[DFT-PBEsol] monoclinic ordered Ge₀.₅Sn₀.₅O₂ (C2): avg. distance from Sn to its 4 NNs = 1.953 Å